Computed values

HSE06 gives BaCdGeTe4 (Ama2, #40) a calculated band gap Eg of 1.22 eV.
DD-RSH-CAM with spin-orbit coupling predicts that Lu2Sn2O7 (Fd-3m) has a calculated band gap Eg of 5.61 eV.
r2SCAN predicts that Ti5Sb3 (Pnma) (remark: the magnetic order is undecided) has a net spin moment of 0.00 μB/atom.
r2SCAN gives SrPd2Ga3 (Cmcm, #63) a shear elastic modulus of 25 GPa and a Young's modulus of elasticity of 68 GPa.
r2SCAN predicts that Ag16Cd7VSi8O32 (P1) has an average volume per atom of 13.5 Å3/atom.
QSGW gives orthorhombic PdS2 (Pbca) a minimum vertical gap Eg,dir in qsGW of 1.88 eV.
r2SCANh gives YBi2TaO7 (Imma, #74) a net spin moment of 0.00 μB/atom.
HSE06 gives strontianite (strontium carbonate) (Pnma, #62) a calculated band gap Eg of 6.48 eV.